Simulation summary

[PET-OMat-S+D3(BJ) (machine-learned potential)] TiCs2ClBr5 in I4mm, tetragonal: polycrystalline shear modulus in the Voigt-Reuss-Hill approximation = 6.28 GPa, VRH Young's modulus = 16.10 GPa, C11 = 22.15 GPa, C12 = 5.30 GPa, C13 = 9.44 GPa, C33 = 18.32 GPa
[rVV10] WSTe in P-6m2, hexagonal, neutral W vacancy (V_W) (next to 6 S), 24-atom supercell, referenced to the pure elements: energy of formation = 4.7 eV
[DFT-r2SCAN] AgCu2AuSn2 in Cmcm: V/N = 18 Å³ per atom
[DFT-r2SCAN] Os2U(10-10) slab in P63/mmc, hexagonal, film 9.3 angstroms in thickness: E_surf = 2.7 J m⁻²
[DFT-r2SCAN] ZnCo2ScGe2 in P-3m1, trigonal, Ni substitutional on Co (Ni_Co), 1/12 substitution: lattice parameter a = 3.973 Å, lattice parameter c = 6.285 Å, ⟨d_NN⟩ (dopant site, 7-fold coordination) = 2.441 Å, change in cell volume per atom = 0.212 %
[DFT (LDA)] KNa4I5 in Immm, neutral K-on-Na antisite (site 1 of 2), 30-atom cell, from the pure elements: energy of formation = -0.4 eV
[DFT-PBEsol] TaNb2Mo3 in Pmma: near-Fermi-level density of states (DOS, window half-width ≈ 0.4 eV) = 0.718 states/eV per atom
[DFT-r2SCAN] Li2BaAs2 in I4/mmm, (100) surface, 11.2 Å film: ionisation energy = 2.7 eV
[DFT (LDA)] Sn2Te3 in R-3m, rhombohedral, freestanding sheet, 2-layer (remark: doubtful): near-Fermi-level density of states (DOS, window half-width ≈ 0.2 eV) = 0.541 states/eV per atom
[r²SCAN+rVV10] Sc5IrZn4 in P4/mmm: formation energy per atom = -0.6 eV/atom
[rVV10] ordered Hf0.8Zr0.2Se1.2Te0.8 in P3m1, trigonal, Sb substitutional on Te (Sb_Te) (site 2 of 4), 1/12 substitution: near-Fermi-level density of states (DOS, window half-width ≈ 0.4 eV) = 0.267 states/eV per atom
[DFT (LDA)] AlGaCu4TiSc in P4/mmm, tetragonal, Pb substitutional on Al (Pb_Al), 1/4 substitution: near-Fermi-level density of states (DOS, window half-width ≈ 0.4 eV) = 0.330 states/eV per atom
[DFT-PBEsol] Zr2Hf2N3 in C2/m, monoclinic: V/N = 13 Å³ per atom
[optB88-vdW] GaCuY2(110) slab in Fm-3m, cubic, film 12.3 angstroms in thickness (remark: doubtful: it includes the strain energy of another functional's geometry): E_surf = 1.2 J m⁻²
[DFT-HSE06] Sn6Au2NiPd(010) slab in P21/c, monoclinic, film 6.4 angstroms in thickness: near-Fermi-level density of states (DOS, window half-width ≈ 0.2 eV) = 0.295 states/eV per atom
[r²SCAN+rVV10] SnZrS3Se in P1, triclinic, W substitutional on Sn (W_Sn) (5-fold site), 1/4 substitution: substitutional energy = 0.1 eV
[DFT-PBEsol] Na2AgSbBr6 in R3, neutral Br vacancy (site 2 of 2), 30-atom cell, from the pure elements: energy of formation = 2.5 eV
[r²SCAN+rVV10] ZnCoY2 in Fm-3m, cubic, neutral Zn-on-Y antisite defect (Zn_Y), 32-atom supercell, referenced to the pure elements (remark: doubtful: the cells may be in different spin or electronic states, so their differences needn't come from the stated change): energy of formation = -1.4 eV
[DFT-PBEsol] ordered Mg0.375Zn0.5Cd0.125S0.25Se0.25Te0.5 in P1, triclinic: average electron effective mass = 0.13 m_e
[HISS] BaAu4Bi in F-43m: ν (Hill average) = 0.369
[PBEsol+D3(BJ)] ordered In0.25Ga0.75As0.25P0.25Sb0.5 in I212121, orthorhombic (remark: doubtful: it includes the strain energy of another functional's geometry): mixing energy relative to InGa3P2Sb2 and InGa3As2Sb2 in the P-4m2 structure = -0.114 meV per atom
[vdW-DF-cx] Ag4Ti(100) slab in I4/m, tetragonal, film 12.8 angstroms in thickness (remark: doubtful: it includes the strain energy of another functional's geometry): E_surf = 2.0 J m⁻²
[PBE0] ordered Mg0.2Zn0.8S0.6Te0.4 in Cm, monoclinic, neutral interstitial Cu (Cu_i), calculated in a cell of 30 atoms: calculated width of the largest electronic gap close to E_F = 1.030 eV, calculated ε(lowest unoccupied) − ε(highest occupied) = 0.000 eV
[r²SCAN+D3(BJ)] ordered GaTe0.5S0.5 in C2/m, monoclinic, freestanding sheet, 2-layer: cleaving energy = 0.2 J m⁻²